clean monoclinic ZrO2(-111) surface, surface O atom (bonded to 2 Zr, and to Si of the adsorbate; level with the adsorbate-free surface's top heavy atom) beside intact adsorbed SiCl4, areal coverage of 0.75 per square nanometer by r2SCAN on r2SCAN+rVV10 geometries (remark: at best metastable, as a reacted form is lower) -> Bader charge of O (ground state) -1.47 e, Bader charge of O (with the core hole, counting its charge) -0.89 e